When ScTi4Ir5 in P4/mmm is calculated with DFT (r2SCAN), the formation energy is -0.97 eV/atom.

We ran hybrid DFT (HSE06) on the AgIn2AsSe2(1 0 0) surface in I-4m2 (8.5 Å film) and found that its electron affinity is 4.51 eV.